Computed values

1. MgSr2TeO6 (P4/mmm), under an applied pressure of 2 GPa: HSE03 calculated band gap 0.19 eV